Simulation summary

According to HISS, Al$_3$P$_2$Sb (#8) has a calculated bandgap energy of 1.4 eV.
Measurements on BeS (F-43m) at ambient pressure find a band gap of 5.5 eV. At the HSEsol level, wurtzite BeS (P63mc) (at 1.5 GPa) shows a calculated bandgap energy of 4.4 eV.